Calculations on the band of the Al-Cl stretch of Cl bonded to Al (one mode per cell) at the reacting site after the step AlCl3 → AlCl2* + Cl* on uncovered (111) face of rhodium (1.0 nm² supercell) with DFT-PBEsol (remark: such values missed their lab check in r2SCAN+rVV10; the product may have lower forms) yield an ω_harm of 546 cm-1. Calculations on an In atom (bonded to 6 O; 2.82 Å from the defect) at interstitial H (charge -1; as a hydroxyl; nearest metals Zn at 2.3 Å, Zn at 2.4 Å, In at 2.8 Å, Zn at 3.0 Å and In at 3.0 Å) in a-InZnO (In:Zn = 1:2) with DFT-r2SCAN (remark: not checked against measurements; a learned potential made the glass; it may ionize in a larger cell; metals trap two of the electrons, and in HSE06 such forms are almost never as stable as charge +1; without the cell's charged background, about 0.2 eV higher per unit of positive charge; with the core hole its sign may differ) yield an initial-state ΔBE(In 1s) vs. the In mean in the defect-free film of 0.23 eV and a defect-induced initial-state shift in the In 1s binding energy of the same atom of 0.26 eV.